Calculated properties

CaTi4O8 (P-1); r2SCAN+U; hydrostatic pressure coefficient of the energy gap: -34.7 meV/GPa; computed hydrostatic deformation potential of the gap (dE_g/dlnV): 2.79 eV; computed slope of the minimum direct gap vs. ln(V/V_0): 2.41 eV; logarithmic volume derivative of the magnetic moment: 0.23; K: 80.6 GPa
SrLa2As3 (P-3m1); r2SCAN+rVV10 (remark: metallic, and in good metals electrons carry most of the heat); bulk modulus divided by modulus of rigidity: 2.34; speed of longitudinal sound waves: 4.11 km s⁻¹; shear wave velocity: 2.15 km s⁻¹; average speed of sound: 2.40 km s⁻¹; Debye temp.: 230 K; minimum lattice thermal conductivity κ_min: 0.48 W/(m K)
AuZnGa4 (P222); r2SCAN; Bader partial charge averaged over Au sites: -0.92 e; Bader partial charge averaged over Zn sites: 0.14 e; Bader partial charge averaged over Ga sites: 0.19 e
CaNiGaSi (R3m); r2SCAN; plasma frequency: 4.95 eV; v_F,rms: 6.70 ×10⁵ m/s; electrical resistivity times electron MFP: 14.5 ×10⁻¹⁶ Ω m²; lowest Drude plasma frequency: 4.34 eV; maximum Drude plasma frequency: 5.23 eV; best-axis ρλ: 14.0 ×10⁻¹⁶ Ω m²
CuCr3(PO4)4 (Pm); r2SCAN+U; magnetic moment on the copper atom: -0.94 μB
YPd2Zn (Pmmn); r2SCAN; spectral width of the hyperbolic regime: 0.00 eV; average imaginary part of the interband relative permittivity (800–2500 nm): 37
Mg3Zn8Ga (R3m); r2SCAN; imaginary part of the dielectric constant due to interband transitions at 0.5 eV: 185; imaginary part of the dielectric constant due to interband transitions at 0.75 eV: 140; imaginary part of the dielectric constant due to interband transitions at 1 eV: 94; imaginary part of the dielectric constant due to interband transitions at 1.25 eV: 75; imaginary part of the dielectric constant due to interband transitions at 1.5 eV: 52; imaginary part of the dielectric constant due to interband transitions at 2 eV: 28
BaAu2ZnIn (I-4m2); r2SCAN; bare Drude plasma energy: 5.12 eV; minimum unscreened ħω_p over polarizations: 3.96 eV; lowest bulk plasmon energy: 8.17 eV; −ε_1/ε_2 at 633 nm: 0.53; solar absorptance of an opaque sample: 33 %; luminous transmittance T_lum for a 10 nm thin film: 30 %
Pd5ZnAs (P4/mmm); r2SCAN; Bader partial charge averaged over Pd sites: -0.16 e; Bader partial charge averaged over Zn sites: 0.58 e; Bader partial charge averaged over As sites: 0.21 e
CaMg4Zn2 (R-3m); r2SCAN; ε_1 at 633 nm: -19; optical dielectric constant (imaginary part, 633 nm): 16
Sc4Co3Pt (Pmmm); r2SCAN; modulus of rigidity: 65.8 GPa; elastic modulus (E): 165 GPa; ν: 0.26; ρ_calc: 7.09 g/cm³; K: 113 GPa; universal anisotropy index (5G_V/G_R + K_V/K_R − 6): 0.00
ScCmCl6 (C2); r2SCAN+rVV10; E_form: -2.51 eV per atom